Calculated properties

Within DFT (r2SCAN), an O atom (bonded to 2 In, 1 Ga and 1 Zn; 3.23 Å from the defect) at an O vacancy (charge 0; the missing O was bonded to 1 Ga and 2 Zn; nearest metals Zn at 1.5 Å, Ga at 1.7 Å, Zn at 1.9 Å, Zn at 3.2 Å and Zn at 3.5 Å) in a-InGaZnO$_{4}$ (cooling rate 3 K/ps) (remark: such values missed their lab check; a learned potential made the glass) is found to have an oxygen-17 quadrupolar coupling C_Q of 2.60 MHz and a quadrupole asymmetry parameter η of 0.71.